DFT results

Crystal	Case	Functional	Remark	Result
Si(CH$_3$)(OH) on the (0001) surface of ruthenium	-	rev-vdW-DF2	-	minimum bond length from adsorbed-species silicon to surface ruthenium 2.38 Å; minimum bond length from adsorbed-species oxygen to surface ruthenium 2.25 Å; C–H bond distance in the adsorbate 1.10 Å; C–Si bond distance in the adsorbate 1.88 Å; Si–O bond distance in the adsorbate 1.76 Å; O–H bond distance in the adsorbate 0.98 Å
Si3N4	recoiling N atom, β-Si3N4 structure, on a threefold axis, bonded to 3 Si, 182-atom cell at 0 K, kicked along [-0.73 0.22 0.51 1], 40° from pointing at a bonded neighbour, on a line that passes 0.4 Å from the Si atom 4.3 Å ahead, one trajectory after a recoil of 15.7 eV	r2SCAN	not checked against measurements	trajectory maximum of E$_{pot}$ − E$_{pot}$(perfect crystal) 12.92 eV
GaCl3 adsorbed on amorphous Al2O3 with 7.2 OH per nm²	coverage 0.90 per nm², intact	HSE06-D3//r2SCAN+rVV10	not checked against measurements; one small patch, and a learned potential made the glass; counts from the monomer, though the vapour can be largely dimers; the surface is metastable, as it has a lower form; a bond of the surface opens	electronic adsorption energy ΔE$_{ads}$, exothermic negative -2.32 eV
polar Pca2₁ ZrO$_2$ containing Sc on 6.25% of cation sites together with compensating O-site vacancies on 1.56% of O sites	(111) film at -1% biaxial strain, one quasi-random Zr30Sc2O63 cell, uniform polarization reversal with the polar and spacer layers swapping roles	r2SCAN+rVV10	not checked against measurements	ΔE$_{sw}$ (switching barrier) 38.7 meV per formula unit; end-point energy difference of the switching path (final minus initial) at fixed dopant arrangement 15.3 meV per formula unit; switched charge density along c divided by two (P$_s$) 52.3 μC/cm²; spontaneous polarization along the film normal 30.8 μC/cm²
amorphous InGaZnO4 of low density (4.75 g/cm³)	O atom (bonded to 1 Ga and 2 Zn; 3.46 Å from the defect) at an O vacancy (charge 0; the missing O was bonded to 2 In and 1 Zn; nearest metals Zn at 1.6 Å, In at 1.9 Å, In at 2.5 Å, Ga at 3.0 Å and Ga at 3.5 Å)	HSE06 on r2SCAN geometries	such values missed their lab check; a learned potential made the glass	¹⁷O NMR quadrupolar coupling parameter C_Q 4.92 MHz
dehydrated amorphous SiO$_2$ with strained, exposed Si sites and 1.4 free OH/nm²	O atom (in C2H5O; bonded to C, and to Si of the surface) of reacted Si(OEt)4 (split into C6H15O3Si (on O) and C2H5O (on Si)), coverage 0.69 per nm²	PBEsol ΔSCF on r2SCAN+rVV10 geometries	its lab check passed, but had no case like this; one small patch, and a learned potential made the glass; the surface is metastable, as it has a lower form; other products may be lower	O 1s binding energy (referenced to the vacuum level of the adsorbate-free surface, calibrated to one measured line) 537.89 eV; binding energy offset of the oxygen 1s photoemission peak from the substrate's own peak -0.28 eV
aminated (001) monoclinic HfO$_2$ covered by 3.8 bridging NH$_2$ and 3.8 bridging OH per square nanometre	etch step *Hf + *OH + HF(g) + NH3(g) → *Hf-F + H2O(g) + NH3(g) (HF turning OH into H2O, with NH3 as the proton's relay), 1.06 nm² cell	transition-state theory on rev-vdW-DF2//r2SCAN+rVV10	not checked against measurements; the barrier may be largely the molecule's release from another site; the products lie above the transition state; the surface is metastable, as it has a lower form	log10 of the first-order rate constant in s⁻¹ for reaction of the adsorbed reactant at 25 °C 5.4; log10 of the first-order rate constant in s⁻¹ for reaction of the adsorbed reactant at 250 °C 8.5; log10 of the first-order rate constant in s⁻¹ for reaction of the adsorbed reactant at 600 °C 10.1
In-Ga-O in the amorphous phase (In:Ga at. ratio 3:1)	In atom (bonded to 5 O at 2.04 to 2.25 Å) (the higher in coupling of 2 such), defect-free, quenched sample 1	LAK on r2SCAN geometries	such values missed their lab check, which had only other elements; a learned potential made the glass	QCC C_Q for In-115 238 MHz
(2×1)-reconstructed Si(100) surface with each dimer atom capped by a single H	band of the Si-H stretch of SiH bonded to three Si (2 modes per cell) at the reacting site after the step Si-H* + Hf(NEtMe)4 → Si-Hf(NEtMe)3* + HNEtMe, 1.2 nm² cell	PBEsol	the product may have lower forms	mean internuclear distance r of the bonds taking part in the stretch 1.510 Å
dissociation step *Ti(HCl)(NH)Cl$_2$ → *Ti(NH)Cl$_2$ + *HCl on the (100) facet of TiN terminated by both N and Ti	-	optB88-vdW//rev-vdW-DF2	the same calculation in rev-vdW-DF2 missed its lab check; freeing the products takes more than this barrier; a reactant or product has no intact minimum	activation energy from the adsorbed reactant 0.10 eV
a-InGaZnO (In:Ga:Zn = 4:1:1)	O atom (bonded to 1 In, 1 Ga and 1 Zn; 3.96 Å from the defect) at interstitial H (charge +1; as a hydroxyl; nearest metals In at 2.3 Å, In at 2.6 Å, Zn at 2.6 Å, In at 2.6 Å and In at 2.8 Å)	r2SCAN	such values missed their lab check; a learned potential made the glass	¹⁷O NMR quadrupolar coupling parameter C_Q 4.94 MHz; EFG tensor asymmetry 0.19
clean tungsten (110) surface	isopropoxodimethylaluminium adsorbed on a full inhibitor layer of aniline (bound by aniline → C6H6N* + ½ H2; 2.0 per nm²), 1.48 nm² cell	optB88-vdW//r2SCAN+rVV10	not checked against measurements	molecular adsorption energy (negative if bound) -1.46 eV
aqueous [As(C2H3O2)(OH)2]	trigonal pyramidal, singlet, ligand bound by 1 carboxyl O; ligand, in any protonation state: acetate	B3LYP-D4/C-PCM with 12 explicit outer waters	-	mean coordination bond length ⟨As–O(carboxyl)⟩ 1.949 Å; mean As–O(hydroxo) distance 1.780 Å; number of solute–outer water hydrogen bonds with the solute as donor 2; H-bond count with outer waters (solute as acceptor) 4
cobalt ad-atom on a free-standing single sheet of hexagonal BN	-	r2SCAN+rVV10	the conduction band edge is a weakly bound state; such values missed their lab check	donor ionization energy (+/0) 4.06 eV; charge-state transition level (0/-) under the CBM 0.78 eV
clean NiO(100)	reaction Ni* + H(Me2amd)(g) → Ni(Me2amd)* + H* (on O) (Me2amd = N,N'-dimethylacetamidinate) at a top Ni atom (originally bonded to 5 O), 1.38 nm² cell	r2SCAN+rVV10	not checked against measurements	ΔE$_{rxn}$ for the ligand-uptake step -1.38 eV
Si2H6 adsorbed on Ir(111) precovered with 11.6 F per nm²	1.03 nm² cell	optB88-vdW//rev-vdW-DF2	the same calculation in rev-vdW-DF2 missed its lab check on clean surfaces; a pose with a barely broken bond is lower; an adsorbate has partly split; an adsorbed state may be short-lived; it may split as it lands	adsorbate binding energy (negative = attractive) -3.40 eV